DFT results

Task: estimate the PBEsol on HSE06 geometries result for C incorporated on the O sublattice paired with Ti incorporated on the In sublattice in c-In₂O₃ (charge +2, spin 1/2, on the In site with 6 O at a mean 2.19 Å, about C1 symmetry, nucleus: In with 5 O at 2.09 to 2.18 Å, 3.5 Å from the atom with the most spin).
Answer: quadrupolar coupling constant C_Q of ¹¹⁵In 300 MHz and site spin magnetisation (Voronoi-cell integration) 0.005 electrons

Q: What does r2SCAN+rVV10 give for a vacuum-separated Hf₀.₅Zr₀.₅O₂ (101) slab containing 8 cation planes and constructed from the nonpolar orthorhombic structure (space group Pbcn) (indexed on a 4.9 × 5.7 × 5.2 Å cell, Hf and Zr in alternate planes, bare) (remark: not checked against measurements; it may have no barrier to the lower form; only metastable; the k-mesh can miss a band edge)?
A: The E_vac − E_CBM(bulk) at the face with the lower vacuum level is 2.09 eV.

Task: estimate the rev-vdW-DF2 result for Pd in place of one Al atom 4.0 Å below the Al-terminated Al3Ti(110) surface (remark: this method missed its lab check on pure metals).
Answer: Pd_Al defect formation energy with chemical potentials from solid Pd and solid Al 0.51 eV

Q: What does HSE06 hybrid DFT give for an added O atom (bonded to 2 Si at 1.59 to 1.66 Å with an angle of 124°; 0.8 Å into the amorphous SiO2 from the interface) at interstitial O (charge -2; 0.8 Å into the amorphous SiO2 from the interface) in a stack of SiO₂ film on Si₃N₄ (remark: one small model of the interface; atoms move off their sites)?
A: The q_O (IAO, ground state) is -0.93 e.

Task: estimate the DD-PBE0 on HSE06 geometries result for Mn incorporated on the Ga sublattice paired with Sn incorporated on the Ga sublattice in wurtzite GaN (charge 0, spin 5/2, about C1 symmetry, nucleus: Ga with 4 N at 1.90 to 1.96 Å, 3.17 Å from the atom with the most spin, mean of 2 alike) (remark: the isotropic part lacks core polarization).
Answer: isotropic hyperfine parameter a(⁶⁹Ga) 9.74 MHz and ⁶⁹Ga anisotropic hyperfine parameter b (A∥ = a + 2b) 0.63 MHz

Task: estimate the optB86b-vdW on r2SCAN geometries result for K migration by the vacancy mechanism in RuAl [Pm-3m] (on Ru's site, paired with a vacancy of Ru) (remark: not checked against measurements; may not be converged with the cell's size).
Answer: solute–vacancy binding energy (positive = attractive) 0.63 eV

Task: estimate the r2SCAN+rVV10 result for perovskite-type SrHfO₃ co-doped on the Sr sublattice with 1 La and 1 Na per 8 formula units (lowest arrangement found, stress-free, space group Pm, pseudocubic axes a ≤ b ≤ c) (remark: not checked against measurements).
Answer: a 4.064 Å, b 4.066 Å, lattice parameter c 4.066 Å, V/f.u. 67.19 Å^3, ⟨B–X–B⟩ angle (B = octahedral cation, X = bridging anion) 156.0 deg and max. cell-angle deviation from 90° 0.4 deg

Task: estimate the LAK on r2SCAN geometries result for a Zn atom (bonded to 4 O; 2.77 Å from the defect) at interstitial H (charge -1; as H on metal; nearest metals Zn at 1.6 Å, Zn at 1.7 Å, Zn at 2.8 Å, Zn at 3.1 Å and Zn at 3.2 Å) in amorphous In-Zn oxide (In:Zn = 1:3) (remark: such values missed their lab check; a learned potential made the glass; usually not the lowest form at this charge; includes a lasting rearrangement of the glass).
Answer: ⁶⁷Zn NQCC (C_Q) 31.2 MHz

Task: estimate the transition-state theory on PBEsol result for a single In adatom at an A step (with a square microfacet) of Pt(111) (remark: the same calculation in r2SCAN+rVV10 missed its lab check on barriers; only a scale, as the barrier is under 3 kT).
Answer: adatom jump rate per path on the terrace at 250 °C 1.4e+11 s⁻¹ and adatom jump rate per path on the terrace at 400 °C 2.3e+11 s⁻¹

Task: estimate the DD-r2SCAN result for an As-on-B antisite in cubic BAs [F-43m, No. 216] (net spin 1 μB at charge +1 and 0 μB at charge 0) (remark: such values missed their lab check).
Answer: emission linewidth at 0 K for electron capture by the +1 charge state 0.10 eV and 0 K emission peak width (FWHM) for capture of a VBM hole by the 0 charge state 0.10 eV

Task: estimate the DD-r2SCAN result for a monovacancy paired with F in an interstitial position in alpha-Ge (in its lowest form at each charge).
Answer: lowest eigenvalue of the elastic dipole tensor in charge state +1, with the Fermi level at the VBM (positive for lattice expansion) -7.6 eV, middle eigenvalue of the elastic dipole tensor, charge state +1, E_F at the valence band maximum (positive for lattice expansion) -1.9 eV and largest principal elastic dipole component, q = +1, Fermi level referenced to and set at the VBM (positive sign for lattice dilation) 7.2 eV

Task: estimate the DD-r2SCAN result for Zn incorporated on the Cu sublattice in Cu₂O [Pn-3m, No. 224] (net spin 0 μB at charge +1 and 1 μB at charge 0) (remark: other motions may carry the capture; such barriers missed their lab check, and real ones can be far lower).
Answer: non-radiative electron-capture barrier by Marcus theory, starting from charge state +1 0.21 eV

Task: estimate the r2SCAN+rVV10 result for a C atom (bonded to 3 H and N; C-N 1.45 Å; one of 6 alike) of intact adsorbed Hf(NMe2)4 on F-covered AlN(0001) (3 F per 4 topmost Al) (coverage 1.00 per nm²) (remark: the slab has an unscreened polarization field; partly dissociated, with a bond stretched by over 18%; a bond of the surface opens).
Answer: C-H bond length (min) 1.09 Å, d_max(C–H) 1.10 Å and height z (z = 0 at the top heavy atom of the adsorbate-free surface) 3.9 Å

Q: What does r2SCAN on HSE06 geometries give for Cu incorporated on the Ga sublattice in zinc-blende GaP (charge 0, spin 1, about C3v symmetry, nucleus: P with 4 Ga at 2.36 to 2.38 Å, 5.92 Å from the atom with the most spin, mean of 6 alike) (remark: sensitive to the k-mesh)?
A: The site spin magnetisation (Voronoi-cell integration) is 0.039 electrons.

Task: estimate the rev-vdW-DF2 result for the band of the rock of CH3 bonded to Si (2 modes per cell) at the reacting site after the step SiH3CH3(g) → SiH3* + CH3* (at two bonded surface atoms (bare Si and bare Si)) on otherwise hydrogen-terminated Si(110) surface (1.3 nm² cell) (remark: not checked against measurements; the product may have lower forms).
Answer: IR intensity per cell with the field normal to the surface 0.2 km/mol

Task: estimate the r2SCAN+rVV10 result for the reaction Ga-O-H* + SiCl4 → Ga-O-SiCl3* + HCl (next cycle's ligand exchange; following O-H* + GaMe3 → O-GaMe2* + CH4 and then O-GaMe2* + H2O → O-GaMe(OH)* + CH4 and then O-GaMe(OH)* + H2O → O-Ga(OH)2* + CH4; the grafted Ga is bonded to one O and one OH of the surface) on α-cristobalite SiO2(101) with 4.9 single silanols per nm² (1.63 nm² cell) (remark: the starting surface has a lower form).
Answer: net change over the step in the simulation cell's out-of-plane dipole (positive outwards, initial surface to final surface, any gas-phase product removed) -0.21 e Å